At the DFT (r2SCAN) level, Ir in Fm-3m (in tension along [221], other stresses relaxed) shows a distance between the Ir-Ir neighbours that the load stretches most (at 0% tensile strain) of 2.718 Å, a distance between the Ir-Ir neighbours that the load stretches most (at 1% tensile strain) of 2.742 Å, a distance between the Ir-Ir neighbours that the load stretches most (at 2.5% tensile strain) of 2.779 Å and a distance between the Ir-Ir neighbours that the load stretches most (at 5% tensile strain) of 2.844 Å.